Si0.5Ge0.5(100)-(2×1) with its dimer atoms each bearing one F, etch step (*Ge)GeF3 + *Ge-F → *Ge + *Ge + GeF4(g) (GeF4 leaving, with a neighbour's F; once the site has reacted with 2 F2), 1.22 nm² surface cell by RPBE//r2SCAN+rVV10 (remark: r2SCAN+rVV10 missed its lab check on barriers; a higher saddle may lie on the way; one random arrangement of the alloy; the saddle covers only a later part of the step; the saddle covers only part of the step) -> reverse barrier from the adsorbed products 0.63 eV
vacant O site near the interface of SiO2 on the (001) surface of Si0.5Ge0.5 strained to Si, 0.9 Å into the Si0.5Ge0.5 from interface 1, total charge 0, reaction: Si-Si + H2O → Si-OH + H-Si by r2SCAN+rVV10 (remark: one path at one site in one model; the bonds that change differ from those named; not checked against measurements) -> barrier height for the reverse reaction 1.49 eV